DFT results

r2SCAN run on LaBiO3 [R3c], (11-20) slab finished: ionization potential = 4.48 eV
r²SCAN+rVV10 run on MnCr2O8 [P-3], (0001) surface finished: ionization potential = 8.97 eV
r2SCAN run on AuIn3O6 [C2/m], (001) slab finished: ionization potential = 7.18 eV
r²SCAN+U+rVV10 run on MnCrO3(SeO3) [P2_1], (001) slab finished: ionization potential = 7.72 eV
r2SCAN run on Ba2(CN2)F2 [P-3m1], (01-11) surface finished: ionization potential = 4.39 eV
r2SCAN run on K2NaBP2 [C2/m], (10-1) slab finished: ionization potential = 2.89 eV
r2SCAN run on SrSeO3 [P21/m], (001) surface finished: ionization potential = 5.87 eV
r2SCAN run on K2MnSe2 [Ibam], (010) slab finished: ionization potential = 3.59 eV
r2SCAN run on Mg3WN4 [Pmn2_1], (010) slab finished: ionization potential = 4.78 eV
r²SCAN+rVV10 run on tetragonal CuCr2O4 [I4_1/amd], (110) slab finished: ionization potential = 4.96 eV
r2SCAN run on GdFeO3 [Pnma], (100) slab finished: ionization potential = 5.44 eV
r2SCAN run on CaZn7O8 [P3m1], (11-20) slab finished: ionization potential = 5.55 eV
r2SCAN run on BaCaO2 [I4_1/amd], (100) slab finished: ionization potential = 3.34 eV
r²SCAN+rVV10 run on RbYTe2 [P6_3/mmc], (10-10) slab finished: ionization potential = 4.34 eV
r2SCAN run on SrMn2P2 [I4/mmm], (001) slab finished: ionization potential = 1.53 eV
r2SCAN run on MgHgS2 [P-4m2], (001) surface finished: ionization potential = 6.31 eV
r2SCAN run on AlGeTe3 [P-31m], (0001) surface finished: ionization potential = 5.58 eV
r2SCAN run on SrCd3O4 [Cmmm], (201) slab finished: ionization potential = 4.51 eV
r²SCAN+rVV10 run on Ag2CdSiTe4 [I-42m], (001) slab finished: ionization potential = 5.14 eV
r2SCAN run on PrOS [Cmce], (100) slab (remark: 4f levels left out) finished: ionization potential = 5.56 eV
r²SCAN+rVV10 run on Cs3Ca2Cl7 [I4/mmm], (001) slab finished: ionization potential = 6.58 eV
r2SCAN run on PaSbO5 [C2/c], (010) slab finished: ionization potential = 7.17 eV
r²SCAN+rVV10 run on Ga2MoO6 [P42/mnm], (110) surface finished: ionization potential = 7.67 eV
r2SCAN run on CrUO4 [Pbcn], (111) slab finished: ionization potential = 4.48 eV
r2SCAN run on K2AgP [Cmcm], (100) slab finished: ionization potential = 1.90 eV
r2SCAN run on Cu5SiO4 [P2_1/c], (10-2) slab finished: ionization potential = 5.48 eV
r²SCAN+rVV10 run on TlVO3 [Pbcm], (120) slab finished: ionization potential = 7.34 eV
r2SCAN run on Eu2RuH6 [Fm-3m], (111) slab finished: ionization potential = 1.49 eV
r²SCAN+rVV10 run on Gd(SH)S [R-3m], (0001) surface finished: ionization potential = 4.92 eV
r²SCAN+rVV10 run on Pb2CdTeO6 [C2/c], (100) slab finished: ionization potential = 5.56 eV
r2SCAN run on Y2Ti3O8Cl2 [Pbcn], (110) slab finished: ionization potential = 7.10 eV
r2SCAN run on Mg6Pb2Si [Immm], (110) slab finished: ionization potential = 3.42 eV